Calculations on Al-site Ge (site 1 of 3) in Al3AsNP (space group Imm2) (1/15 substitution) with r2SCAN meta-GGA yield a substitution energy of 1.9 eV.
With GGA-PBE, we obtain for a neutral Pt-on-Ni antisite in PtNiTe2 (space group P-3m1) (36-atom cell) an average outward relaxation of the first-neighbor shell around the defect of 0.070 angstrom and a maximum host-atom displacement of 0.095 angstrom.